gas-phase dissociation iPr-amd⁻ → (CH3)2CHNC(CH3)N⁻ + iPr, parent molecule: the neutral radical of the N,N'-diisopropylacetamidinato ligand
functional: ωB97M-V//ωB97X-D3(BJ)
remark: not checked against measurements
dissociation energy at 0 K: 3.17 eV

gas-phase dissociation Sn(allyl)2⁺ (rearranged) → Sn(allyl)⁺ + allyl
functional: ωB97M-V//ωB97X-D3(BJ)
remark: not checked against measurements
dissociation energy at 0 K: 0.98 eV